[r2SCAN meta-GGA] orthorhombic La₂Ir₅Ge₃ [Ibam]: density of states at the Fermi level with spin-orbit coupling = 0.61 per eV per atom
[r2SCAN meta-GGA] orthorhombic Ca₂CoIr₂ [Immm]: density of states at the Fermi level with spin-orbit coupling = 0.40 per eV per atom, spin-orbit-corrected cohesive energy E_coh = 4.67 eV/atom
[r2SCAN meta-GGA] SrCa2Sn4 [C2/c]: density of states at the Fermi level with spin-orbit coupling = 0.20 per eV per atom
[r2SCAN+rVV10] rhombohedral Sc₂SbTe [R3̄m]: density of states at the Fermi level with spin-orbit coupling = 0.52 per eV per atom
[r2SCAN+rVV10] orthorhombic TaWS₄ [Cmm2]: density of states at the Fermi level with spin-orbit coupling = 0.35 per eV per atom, spin-orbit-corrected cohesive energy E_coh = 5.72 eV/atom
[r2SCAN meta-GGA] VRh6Ir2 [C2/m]: density of states at the Fermi level with spin-orbit coupling = 0.95 per eV per atom, spin-orbit-corrected cohesive energy E_coh = 5.63 eV/atom
[r2SCAN meta-GGA] tetragonal Zr₂Ir₂Sn [P4/mbm]: density of states at the Fermi level with spin-orbit coupling = 0.22 per eV per atom
[r2SCAN meta-GGA] rhombohedral Ir₃In₂S₂ [R3̄m]: density of states at the Fermi level with spin-orbit coupling = 0.62 per eV per atom
[r2SCAN meta-GGA] tetragonal Y₂Pt₃ZnGe₄ [P4̄m2]: density of states at the Fermi level with spin-orbit coupling = 0.28 per eV per atom
[r2SCAN+rVV10] rhombohedral PdAlTe₂ [R3m]: density of states at the Fermi level with spin-orbit coupling = 0.40 per eV per atom
[r2SCAN meta-GGA] tetragonal WAl₁₄ [P4₂/mnm]: density of states at the Fermi level with spin-orbit coupling = 0.42 per eV per atom, spin-orbit-corrected cohesive energy E_coh = 3.82 eV/atom
[r2SCAN meta-GGA] Ba2Au3Al [Pmm2]: density of states at the Fermi level with spin-orbit coupling = 0.58 per eV per atom
[r2SCAN meta-GGA] orthorhombic Mg₅Pt₆Zn [Immm]: density of states at the Fermi level with spin-orbit coupling = 0.29 per eV per atom, spin-orbit-corrected cohesive energy E_coh = 4.21 eV/atom
[r2SCAN meta-GGA] Y10Ga3Bi3 [P-62m]: density of states at the Fermi level with spin-orbit coupling = 0.47 per eV per atom
[r2SCAN meta-GGA] Ag3Te2 [Ibam]: density of states at the Fermi level with spin-orbit coupling = 0.38 per eV per atom
[r2SCAN meta-GGA] monoclinic HfTi₂Ni₂Pd₂As₄ [Pm]: density of states at the Fermi level with spin-orbit coupling = 0.14 per eV per atom
[r2SCAN meta-GGA] hexagonal HfTiCAs [P6₃mc]: density of states at the Fermi level with spin-orbit coupling = 0.62 per eV per atom
[r2SCAN meta-GGA] orthorhombic BaAu₇Ge₂ [Cmmm]: density of states at the Fermi level with spin-orbit coupling = 0.26 per eV per atom
[r2SCAN meta-GGA] tetragonal ordered Hf₀.₅Zr₁.₅Pd [P4mm]: density of states at the Fermi level with spin-orbit coupling = 0.60 per eV per atom
[r2SCAN meta-GGA] orthorhombic Y₆AuZn₅ [Cmmm]: density of states at the Fermi level with spin-orbit coupling = 0.74 per eV per atom
[r2SCAN+rVV10] Sn3TeSe3 [P21/m]: density of states at the Fermi level with spin-orbit coupling = 0.31 per eV per atom
[r2SCAN meta-GGA] orthorhombic Y₄SnGeN [Cmcm]: density of states at the Fermi level with spin-orbit coupling = 0.70 per eV per atom
[r2SCAN meta-GGA] tetragonal PdPt₆Al [P4/mmm]: density of states at the Fermi level with spin-orbit coupling = 0.89 per eV per atom
[r2SCAN meta-GGA] NaPt2Ga2 [P4/mbm]: density of states at the Fermi level with spin-orbit coupling = 0.26 per eV per atom